First-principles data

the insertion of AlF into H3Si-F
functional: CCSD(T) at the basis limit
prereactive complex binding energy: 12.02 kJ/mol
insertion barrier relative to separated reactants: 73.31 kJ/mol
reaction energy ΔE: -115.59 kJ/mol

insertion of SiF(OH) into the H3Si–OH bond
functional: CCSD(T) (PySCF, basis: def2-TZVPD)
prereactive complex binding energy: 18.20 kJ/mol

insertion of GaH into the H3Si–OH bond
functional: CCSD(T) at the basis limit
prereactive complex binding energy: 20.10 kJ/mol
insertion barrier relative to separated reactants: 64.95 kJ/mol
reaction energy ΔE: -56.93 kJ/mol

insertion of SiHF into the H3Si–NH2 bond
functional: CCSD(T) at the basis limit
prereactive complex binding energy: 76.58 kJ/mol
insertion barrier relative to separated reactants: -19.36 kJ/mol
reaction energy ΔE: -211.27 kJ/mol

the insertion of GaCl into H3CH2Si-OH
functional: CCSD(T) (PySCF, jul-cc-pV(D+d)Z)
prereactive complex binding energy: 32.94 kJ/mol

the insertion of AlH into H3Si-Cl
functional: CCSD(T) (Psi4, basis: cc-pV(T+d)Z)
prereactive complex binding energy: 10.07 kJ/mol